DFT results

We ran dielectric-dependent r2SCAN hybrid on r2SCAN geometries on W substituting for Si at the 90° Shockley partial in Si (space group Fd-3m) (Burgers vector 1/6⟨112⟩, line along ⟨110⟩, glide plane (111), core structure: glide set, with the single-period reconstruction, one defect per 15.4 Å of line) (remark: the same calculation in r2SCAN missed its lab check; the clean core has a lower form, which was corrected for) and found that its E_b to the dislocation (q = 0, E_b > 0 attractive) is 1.14 eV.
We ran HSE06 on r2SCAN geometries on substitutional P on the Si site at the Si-core vacancy-type Frank partial in SiC (space group P63mc) (polytype 4H, Burgers vector b = 1/4[0001], line sense ⟨11-20⟩, fault lying in (0001), best core structure located, defects 12.3 Å apart along the core) (remark: the same calculation in r2SCAN missed its lab check in Si) and found that its E_b to the dislocation (q = +1, E_b > 0 attractive) is 0.74 eV.
When substitutional C on the Ga site at the Ga core of the undissociated 60° dislocation in GaAs (space group F-43m) (Burgers vector 1/2⟨110⟩, line along ⟨110⟩, glide plane (111), core structure: glide set, with a 5/7 ring and a single period, one defect per 16.0 Å of line) is calculated with DFT-r2SCAN (remark: this method missed its lab check in Si), the segregation energy from the bulk (charge state +1) to the dislocation core (charge state 0), Fermi level at mid-gap, sign chosen so that positive means attraction is 1.91 eV, the E_b to the dislocation (q = 0, E_b > 0 attractive) is 2.28 eV and the E_b to the dislocation (q = -1, E_b > 0 attractive) is 2.72 eV.
We ran DFT-r2SCAN on substitutional Si on the Ga site at the Sb-core 30° Shockley partial in GaSb (space group F-43m) (Burgers vector 1/6⟨112⟩, line along ⟨110⟩, glide plane (111), core structure: glide set, with its core atoms paired along the line, one defect per 17.3 Å of line) (remark: this method missed its lab check in Si; includes the potential of a charged line, which depends on the cell) and found that its defect–dislocation binding energy at E_F = E_V + 0.09 eV, positive for attraction is 0.05 eV and its defect–dislocation binding energy at E_F = E_V + 0.36 eV, positive for attraction is 0.23 eV.
When magnesium on the gallium sublattice at the Ga-core Lomer dislocation in GaP (space group F-43m) (Burgers vector 1/2⟨110⟩, line along ⟨110⟩, glide plane (001), core structure: 5/7 ring, one defect per 15.4 Å of line) is calculated with HSE06 on r2SCAN geometries (remark: the same calculation in r2SCAN missed its lab check in Si; includes the potential of a charged line, which depends on the cell; the crystal between the cell's cores is strongly sheared), the E_b to the dislocation (q = -1, E_b > 0 attractive) is 0.48 eV.
We ran DFT-r2SCAN on substitutional Cu on the In site at the In-core 90° Shockley partial in InP (space group F-43m) (Burgers vector 1/6⟨112⟩, line along ⟨110⟩, glide plane (111), core structure: glide set, with the double-period reconstruction, one defect per 16.7 Å of line) (remark: this method missed its lab check in Si) and found that its defect–dislocation binding energy at E_F = E_V + 0.54 eV, positive for attraction is 1.48 eV and its defect–dislocation binding energy at E_F = E_V + 1.03 eV, positive for attraction is 0.37 eV.
We ran DFT-PBEsol on Ta occupying an interstitial site at a ⟨100⟩ dislocation of edge character in Ta (space group Im-3m) (⟨100⟩(011) slip system, dislocation line along ⟨011⟩, one defect every 9.3 Å along the dislocation) (remark: the same calculation in r2SCAN missed its lab check; may not be converged with the cell's size) and found that its dislocation binding energy E_b (E_b > 0 means attraction) is 5.30 eV.
When Na substituting for Al at a c-type threading screw dislocation (TSD) in AlN (space group P63mc) (screw dislocation, b = [0001], line parallel to b, lowest-energy core configuration found, 1 defect per 10.0 Å of dislocation length) is calculated with DFT-r2SCAN (remark: this method missed its lab check in Si), the E_b to the dislocation (q = -2, E_b > 0 attractive) is 3.64 eV, the E_b to the dislocation (q = +1, E_b > 0 attractive) is 5.83 eV, the E_b to the dislocation (q = 0, E_b > 0 attractive) is 4.94 eV and the E_b to the dislocation (q = -1, E_b > 0 attractive) is 4.45 eV.
We ran DFT-r2SCAN on interstitial Be at the threading screw (c-type) dislocation in GaN (space group P63mc) (screw dislocation, b = [0001], line parallel to b, lowest-energy core configuration found, 1 defect per 10.4 Å of dislocation length) (remark: this method missed its lab check in Si) and found that its segregation energy from the bulk (charge state +2) to the dislocation core (charge state 0), Fermi level at mid-gap, sign chosen so that positive means attraction is 2.98 eV and its E_b to the dislocation (q = +2, E_b > 0 attractive) is 2.42 eV.